{"formula": "As2 Co1 Mn1", "sg": "Pmn2₁", "case": "(1 0 0) facet, d_slab = 6.9 Å", "xc": "GGA-PBE", "electronic density of states near the Fermi level (within about 0.2 eV) [states/eV per atom]": 0.601, "spin polarization near EF [%]": -1.13, "largest local spin magnetic moment μ_spin [μB]": 3.160}
{"formula": "orthorhombic tridymite (SiO₂)", "sg": "C222₁", "case": "(1 1 0) facet, d_slab = 4.4 Å", "observed": "SiO2 (phase not stated): electron affinity 0.9 eV", "xc": "HSE06@PBE", "EA [eV]": 2.41}
{"formula": "beta-tin-type InSb", "sg": "I-4m2", "case": "(100) surface, 9.0 Å film", "xc": "PET-OMat-S (machine-learned potential)", "surface energy per unit area [J/m²]": 0.31}
{"formula": "Al1 Pt3", "sg": "Pm-3m", "case": "(1 1 1) facet, d_slab = 8.9 Å", "xc": "GGA-PBEsol", "average nearest-neighbor distance ⟨dNN⟩ [Å]": 2.684, "vertical distance between the film's topmost and bottommost nuclei [Å]": 6.652, "shortest interatomic distance d_min [Å]": 2.653}
{"formula": "Mg4 Se3 Te1", "sg": "R3m", "case": "(11-20) facet, d_slab = 4.3 Å", "xc": "GGA-PBE", "IP [eV]": 6.14}
{"formula": "Ga2 S1 Se3 Tl2", "sg": "P3m1", "case": "phosphorus incorporated on the selenium sublattice (site 2 of 3), 8.33% P-doped", "xc": "r²SCAN+D3(BJ)", "remark": "doubtful: the moment doesn't fit the electron count, so bands are partly filled on this k-mesh", "net spin magnetisation per cell [μB]": 0.556, "largest local spin magnetic moment μ_spin [μB]": 0.052}
{"formula": "Hf3 S2 Se2 Te2", "sg": "C2/m", "case": "2D slab, 2-layer", "xc": "PBE+D3(BJ)", "remark": "doubtful", "electronic density of states near the Fermi level (within about 0.2 eV) [states/eV per atom]": 0.146}
{"formula": "TiO₂(B)", "case": "(0 0 1) facet, d_slab = 6.3 Å", "observed": "TiO2 (rutile, P42/mnm): mean surface energy 2.2 J/m² (calorimetry)", "xc": "GGA-PBEsol", "surface energy per unit area [J/m²]": 0.55}